## half-Heusler TiRhSb
PET-MAD-S 1.6 (machine-learned potential) results
heat of formation: -0.95 eV/atom

## hexagonal Sb2Te
r2SCAN+rVV10 results
D(E) averaged from about 0.4 eV below to about 0.4 eV above EF: 0.161 states/eV per atom

## Ag2 Mg1 Se4 Sn1 [I-42m], manganese-for-silver substitution, 1 in 10
DFT-PBEsol results
ΔE_sub: 0.15 eV

## Al1 Fe2 Ge1 [P4/mmm]
r2SCAN+rVV10 results
D(E) averaged from about 0.4 eV below to about 0.4 eV above EF: 0.751 states/eV per atom
near-EF spin polarization: -27.83 %
highest spin magnetic moment among all atomic sites: 0.164 Bohr magnetons

## Cd5S2Se3 [Imm2], (100) surface, 8.5 Å film
DFT-PBEsol results
specific surface energy: 0.36 J/m^2

## (110)-oriented In1 Pt1 Y2 surface [P4/mmm], 7.5 Å film
optB88-vdW results
remark: doubtful: it includes the strain energy of another functional's geometry
specific surface energy: 1.19 J/m^2

## Fe4 Ni1 Pt5 [P4/mmm], zinc-for-iron substitution (site 2 of 2), 12.5% Zn
DFT-r2SCAN results
D(E) averaged from about 0.4 eV below to about 0.4 eV above EF: 0.706 states/eV per atom
near-EF spin polarization: -58.66 %
net spin magnetization integrated over the cell: 27.87 Bohr magnetons
highest spin magnetic moment among all atomic sites: 3.324 Bohr magnetons

## (100)-oriented Hf1 N1 Nb2 surface [P4/nmm], 8.1 Å film
DFT-HSE06 results
computed electronic band gap: 0.00 eV

## S6 Sn1 Ti1 Zr1 [P3m1], neutral native tin interstitial, 36-atom cell
rVV10 results
remark: doubtful: the moment doesn't fit the electron count, so bands are partly filled on this k-mesh
net spin magnetization integrated over the cell: 0.548 Bohr magnetons
highest spin magnetic moment among all atomic sites: 0.043 Bohr magnetons

## Mo2 Nb1 Se8 Ti1 [Pmm2]
r2SCAN+rVV10 results
heat of formation: -0.87 eV/atom

## C1 N3 Nb2 Ti2 [P4mm]
DFT-r2SCAN results
cell length a: 3.085 Å
unit-cell edge length c: 8.661 Å
crystal density: 6.763 g/cc
average distance from each atom to its closest neighbor: 2.121 Å
shortest interatomic distance: 2.061 Å

## (001)-oriented Mn4 Nb1 P2 surface [P42/mnm], 3.6 Å film
DFT-HSE06 results
work function Φ: 4.52 eV

## (010)-oriented Mg1 Te2 Zn1 surface [Pna21], 8.9 Å film
HISS results
VBM depth below vacuum: 6.44 eV

## As2 S1 Se2 [R-3m], two-dimensional crystal, 2 layers
HSE06+D3 results
VBM depth below vacuum: 5.51 eV

## K2 Pt1 Sb2 [Cmcm]
DFT-r2SCAN results
remark: doubtful
hole effective mass (harmonic mean over directions): 1.409 m_0

## (001)-oriented Ge1 N2 Sr1 surface [P21/c], 7.9 Å film
DFT (LDA) results
EA: 2.21 eV